Simulation summary

According to rev-vdW-DF2, H2* + Cl* → HCl* + H* on CoSi2 (110), mixed Co–Si terminated surface has a stretched H–H distance of the dissociating bond in the transition state of 0.97 angstrom, a H···Cl distance in the TS geometry (bond making) of 1.62 angstrom, a transition-state imaginary-mode wavenumber with immobile slab atoms, sign dropped of 512 cm^-1, a net Bader charge of the adsorbate at the transition state of -0.57 e and a ΔZPE‡ (forward) of -0.08 eV. At the rev-vdW-DF2 level, the elementary step H2* → 2H* on Rh(111) with an I precoverage of 6.0 × 10¹⁴ atoms/cm² (simulation cell of 1.01 nm² in the surface plane) shows a stretched H–H distance of the dissociating bond in the transition state of 1.15 angstrom, a transition-state imaginary-mode wavenumber with immobile slab atoms, sign dropped of 682 cm^-1, a net Bader charge of the adsorbate at the transition state of 0.00 e and a ΔZPE‡ (forward) of -0.06 eV. According to rev-vdW-DF2, adsorbed H2 + adsorbed O → adsorbed OH + adsorbed H over W(110) has a stretched H–H distance of the dissociating bond in the transition state of 1.17 angstrom, a H···O distance in the TS geometry (bond making) of 1.13 angstrom, a transition-state imaginary-mode wavenumber with immobile slab atoms, sign dropped of 819 cm^-1, a net Bader charge of the adsorbate at the transition state of -1.11 e and a ΔZPE‡ (forward) of -0.05 eV. At the rev-vdW-DF2 level, the reaction H2* → 2 H* on Ru(0001) precovered with 2.5 acac per nm² (1.59 nm² cell, acac: acetylacetonate) shows a stretched H–H distance of the dissociating bond in the transition state of 1.05 angstrom, a transition-state imaginary-mode wavenumber with immobile slab atoms, sign dropped of 519 cm^-1, a net Bader charge of the adsorbate at the transition state of -0.12 e and a ΔZPE‡ (forward) of -0.06 eV.